Simulation summary

a-InGaZnO4 (cooling rate 270 K/ps), O atom (neighbours Ga at 1.95 Å (which has 4 O), Ga at 1.99 Å (5 O), Zn at 2.01 Å (4 O), In at 2.23 Å (5 O)), defect-free quenched configuration #4
functional: HSE06 ΔSCF on r²SCAN geometries
remark: not checked against measurements; a learned potential made the glass
O 1s binding energy relative to the average for oxygen in the defect-free film: 0.19 eV

amorphous SiO2 surface at a coverage of 4.1 OH per nm², O atom (in a molecule with no bond to the surface; bonded to C and Si; one of 2 alike) of intact adsorbed (3-aminopropyl)triethoxysilane, θ = 0.69 nm⁻²
functional: HSE06 ΔSCF on r²SCAN+rVV10 geometries
remark: not checked against measurements; one small patch, and a learned potential made the glass; the surface is metastable, as it has a lower form
core-level O 1s binding-energy shift (relative to O bonded to C and Si in gaseous APTES): 0.48 eV